Computed values

At the r2SCAN level, O substituting for N at the Σ3 (112)[1-10] symmetric tilt grain boundary in rock-salt TiN (N substitutional site, 1.9 Å off the boundary plane, 1 solute/0.88 nm²) (remark: not checked against measurements) shows a solute segregation energy, referenced to a substitutional site in bulk TiN (negative values favour segregation) of -0.03 eV.